At the HSE06 level, YMnFeGe2 (I-4m2, tetragonal) shows a mean atomic volume of 18 Å3/atom.